Calculated properties

[PET-OMAD-S+D3(BJ) (machine-learned potential)] InAl2Ga3Se5S (Cm): bulk modulus B0 = 38 GPa
[r2SCAN+rVV10] rhombohedral CaYSeS (11-20) surface (#160), 5.9 Å film: E_surf = 1.2 J m⁻²
[PBEsol] InAlCl6, substitutional S impurity at the Cl site in a sheet, 1 in 24: total spin moment per cell = 1 Bohr magnetons, largest single-site spin moment (m_max) = 0.616 Bohr magnetons
[HLE16] rhombohedral LiBiZr2O6 (#146): average high-frequency dielectric constant = 4.689, orientationally averaged refractive index in the long-wavelength limit = 2.165
[r2SCAN] tetragonal TaPt8 (001) surface (#139), 3.9 Å film: E_surf = 2.2 J m⁻²
[r2SCAN] Ca2Au3Bi (P6/mmm), Zr substituting for Ca (next to 12 Au and 2 Ca), 1 in 12: lattice parameter along the a axis = 9.632 Å, lattice parameter c = 3.566 Å, mean distance between the dopant and its 14 nearest neighbours = 3.174 Å, relative change in mean atomic volume = -1.077 %
[HSE06] monoclinic iridium diphosphide (IrP2) (#14), (010)-oriented surface, 8.7 Å film: calculated Eg = 0.0 eV [measured: bulk IrP2 (arsenopyrite, P21/c): optical gap = 1.0 eV (powder, 295 K, approximate, diffuse reflectance)]
[HSE06] cubic SrPt4In (#216): density of electronic states g(E) within roughly 0.4 eV on either side of the Fermi level = 0.278 states/eV per atom
[HSEsol] MnSb4Se7 (C2/m), neutral Cu interstitial, 36-atom cell (remark: not the ground state): calculated largest Eg near the Fermi energy = 0.537 eV, total spin moment per cell = 14 Bohr magnetons, largest single-site spin moment (m_max) = 4.523 Bohr magnetons
[r2SCAN] Rb2GeCl3Br (Fmm2): cell volume per atom = 33 Å³/atom
[HSE06] monoclinic Cu4ZrSnS6 (#8) (remark: doubtful: it includes the strain energy of another functional's geometry): heat of formation = -0.7 eV atom⁻¹
[r2SCAN-L] cubic Ba2SrCa (#216): density of electronic states g(E) within roughly 0.2 eV on either side of the Fermi level = 1.485 states/eV per atom
[PBEsol] La5YC3Se3 (Cm): cell volume per atom = 23 Å³/atom
[MACE-MPA-0 (machine-learned potential)] orthorhombic TiNbMoCo (#44): cell volume per atom = 15 Å³/atom
[PBEsol] monoclinic Zr10FeSb5 (#5), neutral Sb vacancy (next to 2 Fe and 8 Zr), 32-atom cell, from the pure elements: E_f = 3.9 eV
[HISS] η-uranium trioxide (100) surface, 10.4 Å film: VBM depth below vacuum = 8.6 eV
[HISS] rhombohedral NiPtO3 (#148) (remark: not the ground state): net spin moment = 0.4 μB per atom
[MACE-MPA-0 (machine-learned potential)] orthorhombic Pd4Cd2Ag3 (#71): bulk modulus B0 = 103 GPa
[HISS] tetragonal Ag2GaGeTe4 (#82), neutral Ga vacancy, 32-atom cell: density of electronic states g(E) within roughly 0.4 eV on either side of the Fermi level = 0.257 states/eV per atom
[HSE06+D3] HgGaTeI (P3m1), sheet, 1 layer (remark: doubtful): EA = 3.6 eV
[LDA] orthorhombic Zr2Co2Al (100) surface (#71), 4.0 Å film (remark: doubtful: it includes the strain energy of another functional's geometry): E_surf = 2.1 J m⁻²
[LDA] rhombohedral Mg4Pt2Ag (#166) (remark: doubtful: it includes the strain energy of another functional's geometry): heat of formation = -0.6 eV atom⁻¹
[r2SCAN+SOC] tetragonal Y2IrPt3Al4 (#115), substitutional In impurity at the Al site (site 1 of 3), 1 in 16 (remark: doubtful: it includes the strain energy of another functional's geometry): substitution energy = 1.1 eV
[HSE06] Ta3Mo4, (001)-oriented slab, about 11 Å thick ({100} on the underlying cubic axes), with W for the outermost Mo: calculated Eg = 0.0 eV